Calculated properties

AuSb (I4/mmm); HSEsol; computed band gap: 0.00 eV
Hf2N2S (P-3m1); OFR2; computed band gap: 0.94 eV